Calculated properties

Calculations on Cu₃YPb₂Sr₂O₈ [Pmna, No. 53] with r2SCAN+U yield a net magnetic moment of 0.00 μB per atom.

With DFT-r2SCAN, we obtain for IrTl₂Na₂O₆ [C2/m, No. 12] a net magnetic moment of 0.09 μB per atom.

Calculations on OsAg₃Br₆Cl₂ [C2/m, No. 12] with r2SCAN+rVV10 yield a net magnetic moment of 0.00 μB per atom.

Calculations on VNpCdO₆ [C2/c, No. 15] with r2SCAN+U yield a net magnetic moment of 0.00 μB per atom.

Calculations on Mn₅YSi₃ [Cmcm, No. 63] with DFT-r2SCAN yield a net magnetic moment of 0.00 μB per atom.

With r2SCAN+U, we obtain for CeCr₃B₄O₁₂ [R32, No. 155] a net magnetic moment of 0.50 μB per atom.

With r2SCAN+U, we obtain for FeV₂O₁₀P₂ [P2₁/c, No. 14] a net magnetic moment of 0.00 μB per atom.

Calculations on PuKRb₂Br₆ [P2₁/c, No. 14] with r2SCAN+rVV10 yield a net magnetic moment of 0.50 μB per atom.

Calculations on MnSrTlI₅ [C2/c, No. 15] with r2SCAN+U+rVV10 yield a net magnetic moment of 0.00 μB per atom.

With r2SCAN+U, we obtain for FeYBa₂O₅ [Cmc2₁, No. 36] a net magnetic moment of 0.00 μB per atom.

With r2SCAN+rVV10, we obtain for In2PaBr4Cl2 [C2/m] a net magnetic moment of 0.11 μB per atom.

Calculations on CoFr₂F₅ [Pmmm, No. 47] with r2SCAN+U yield a net magnetic moment of 0.00 μB per atom.

With DFT-r2SCAN, we obtain for AuYLa₂ [P4mm, No. 99] a net magnetic moment of 0.00 μB per atom.

Calculations on MnNb₂Ta₂ [I4/mmm, No. 139] with DFT-r2SCAN yield a net magnetic moment of 0.00 μB per atom.

With DFT-r2SCAN, we obtain for UNTe [P4/nmm] a net magnetic moment of 0.33 μB per atom.

With r2SCAN+rVV10, we obtain for PaY₃K₄Te₈ [R3̄m, No. 166] a net magnetic moment of 0.00 μB per atom.